Simulation summary

Within HSE06, a neutral Ar interstitial in CsTiO6I [P312] (27-atom cell, from the pure elements) is found to have an E_f of 0.9 eV.
Within vdW-DF3-opt2, neutral Au_i in monoclinic AuAsTe4 [C2/m, No. 12] (36-atom supercell, referenced to the pure elements) (remark: doubtful: it includes the strain energy of another functional's geometry) is found to have an E_f of 1.5 eV.
Within WC, neutral Hf_Al in cubic HfAuAl [F-43m, No. 216] (48-atom supercell, referenced to the pure elements) (remark: doubtful: it includes the strain energy of another functional's geometry) is found to have an E_f of 2.9 eV.
Within r2SCAN, neutral V_In (site 2 of 2) in rhombohedral In2Ga5PAs6 [R3m, No. 160] (42-atom supercell, referenced to the pure elements) (remark: doubtful) is found to have an E_f of 2.9 eV.
Neutral V_Se (site 2 of 2) in orthorhombic Y4AsSe3 [Cmmm, No. 65] (32-atom supercell, referenced to the pure elements) was studied in r2SCAN+SOC (remark: doubtful: it includes the strain energy of another functional's geometry), where its E_f equals 4.4 eV.
Within PET-OMat-S (machine-learned potential), neutral V_Cu in tetragonal Ta3Cu2 [I4/mmm, No. 139] (25-atom cell, Cu-rich growth conditions) is found to have an E_f of 1.5 eV.
Within HSE06, neutral V_Ag (next to 3 Ag, 8 Ca and 3 Rh) in rhombohedral Ca4RhAg3 [R-3m, No. 166] (32-atom supercell, referenced to the pure elements) (remark: doubtful: it includes the strain energy of another functional's geometry) is found to have an E_f of 0.4 eV.
Within MACE-MPA-0 (machine-learned potential), neutral Cu_Si (3-fold site) in orthorhombic CaLa2Cu4Si4 [Immm, No. 71] (33-atom supercell, referenced to the pure elements) is found to have an E_f of 1.3 eV.
Neutral V_Co (9-fold site) in orthorhombic Hf3Co3Ga [Cmcm, No. 63] (42-atom supercell, referenced to the pure elements) was studied in r2SCAN, where its E_f equals 1.9 eV.
Within r2SCAN+D3(BJ)-ATM+SOC, neutral Sc_Lu in rhombohedral YLuSc2O6 [R3, No. 146] (40-atom supercell, referenced to the pure elements) (remark: doubtful: it includes the strain energy of another functional's geometry) is found to have an E_f of 0.2 eV.
Within r2SCAN, neutral V_Ba (site 1 of 2) in rhombohedral Ba2AgCu [R3m, No. 160] (28-atom supercell, referenced to the pure elements) is found to have an E_f of 1.9 eV.
Within mBEEF, a neutral Al vacancy (next to 6 Al, 2 Cu and 6 Ni) in PtNi4CuAl6 [P4mm] (24-atom cell, from the pure elements) (remark: doubtful: it includes the strain energy of another functional's geometry) is found to have an E_f of 2.7 eV.
Within MACE-MPA-0 (machine-learned potential), neutral V_Nb (next to 5 Cu and 4 Nb) in tetragonal Nb3Cu [P4/nmm, No. 129] (32-atom cell, Cu-rich growth conditions) is found to have an E_f of 2.2 eV.
Within PBEsol, neutral V_La (site 1 of 2) in rhombohedral La2YLuO6 [R3, No. 146] (30-atom supercell, referenced to the pure elements) is found to have an E_f of 12.1 eV.
Neutral V_Cd (site 3 of 3) in monoclinic ordered CdS0.6Se0.4 [C2, No. 5] (30-atom supercell, referenced to the pure elements) was studied in PBEsol (remark: doubtful), where its E_f equals 3.8 eV.
Within HSE06, neutral V_Cs in orthorhombic Cs2Pt3Te4 [Fmmm, No. 69] (36-atom supercell, referenced to the pure elements) (remark: doubtful: it includes the strain energy of another functional's geometry) is found to have an E_f of 2.6 eV.
Within HSE06, neutral V_Au in tetragonal Sr2Pt3AuSi4 [P-4m2, No. 115] (40-atom supercell, referenced to the pure elements) (remark: doubtful: it includes the strain energy of another functional's geometry) is found to have an E_f of 1.1 eV.
Within SevenNet-0 (machine-learned potential), a neutral Ag-on-In antisite in AgInGa2 [P4/mmm] (32-atom cell, from the pure elements) is found to have an E_f of 0.0 eV.
Within HSE06, neutral O_i in tetragonal Y5InGa2 [I4/mcm, No. 140] (32-atom supercell, referenced to the pure elements) (remark: doubtful: it includes the strain energy of another functional's geometry) is found to have an E_f of -6.3 eV.
Within PBEsol, a neutral Hf vacancy in Hf2NbAl [P4/mmm] (32-atom cell, from the pure elements) is found to have an E_f of 2.7 eV.
Neutral V_Fe in cubic TaFe2Sn [Fm-3m, No. 225] (32-atom supercell, referenced to the pure elements) was studied in r2SCAN (remark: not the ground state), where its E_f equals 0.2 eV.
A neutral Al-on-Sc antisite in Sc2GaAlN4 [C2/m] (32-atom cell, from the pure elements) was studied in PBEsol, where its E_f equals 1.6 eV.
Within PET-MAD-S 1.6 (machine-learned potential), neutral C_i in cubic Nb3Ru [Fm-3m, No. 225] (32-atom supercell, referenced to the pure elements) is found to have an E_f of -0.1 eV.
Within MACE-MPA-0 (machine-learned potential), neutral V_Au in tetragonal Nb5Au2 [I4/mmm, No. 139] (35-atom cell, Nb-rich growth conditions) is found to have an E_f of 1.1 eV.
Within MACE-MPA-0+D3(BJ) (machine-learned potential), neutral V_Te (site 1 of 3) in monoclinic Hg6SeTe5 [P2, No. 3] (24-atom supercell, referenced to the pure elements) is found to have an E_f of 1.0 eV.
Neutral V_Sn (site 1 of 3) in trigonal ZrSn3S7Te [P3m1, No. 156] (36-atom supercell, referenced to the pure elements) was studied in r2SCAN+D3(BJ), where its E_f equals 0.7 eV.
Within r2SCAN, neutral Pd_Br in tetragonal K5PdO2Br [P4/mmm, No. 123] (36-atom supercell, referenced to the pure elements) is found to have an E_f of 4.7 eV.
Within PET-OMAD-S (machine-learned potential), neutral V_Sn (site 2 of 4) in triclinic AuCu5Sn4 [P1, No. 1] (30-atom supercell, referenced to the pure elements) is found to have an E_f of -0.3 eV.
A neutral In vacancy in AgAu2InSb2 [P-4m2] (24-atom cell, from the pure elements) was studied in SevenNet-l3i5 (machine-learned potential), where its E_f equals 0.3 eV.
Neutral V_O (site 1 of 2) in tetragonal Ba3Fe2O5Te [P4/mmm, No. 123] (33-atom supercell, referenced to the pure elements) was studied in PBEsol (remark: not the ground state), where its E_f equals 2.6 eV.
Within r2SCAN, a neutral H interstitial in Ba6PdN [C2/m] (32-atom cell, from the pure elements) is found to have an E_f of -0.8 eV.
Within LDA, neutral V_Sb in tetragonal In2GaAsSb2 [I-4m2, No. 119] (30-atom supercell, referenced to the pure elements) (remark: doubtful: it includes the strain energy of another functional's geometry) is found to have an E_f of 2.5 eV.